DFT results

Bi2O2BrCl [Imma] / PBE+D3(BJ) / volume 19.9 Å³/atom
CdMg2ZnO4 [Amm2] / MACE-MPA-0+D3(BJ) (machine-learned potential) / shear modulus (Hill average) 24.98 GPa / Young's modulus (Hill average) 69.22 GPa / highest zone-centre vibration of the computed cell 583.9 cm⁻¹ / energy of mixing from CdZn3O4 and CdMg3O4 in the Amm2 structure -0.997 meV/atom / Poisson's ratio (Hill average) 0.386 / longitudinal speed of sound in a polycrystal 5.512 km/s